Simulation summary

Formula & System & Theory & Remark & Equilibrium charge state at E_F = E_VBM of monolayer WSe2 [e] & Equilibrium charge state (E_F at the 1L-WSe2 CBM) [e] \\
\hline
vacant O site near the amorphous Al2O3/monolayer WSe2 interface & site in the amorphous Al2O3 film, 2.1 Å off interface 1, CN = 3 (Al) & r2SCAN+rVV10 & one site in one model; shallow levels aren't counted; a lower structure may be missing & 2 & 0.00 \\
interstitial H near the h-BN/monolayer WSe2 interface & 0.5 Å into monolayer WSe2 from interface 2, bonded to 1 N in charge state +1 and to 1 B in charge state -1 & TASK & one site in one model; shallow levels aren't counted; includes a wider rearrangement of the stack & 1 & -1 \\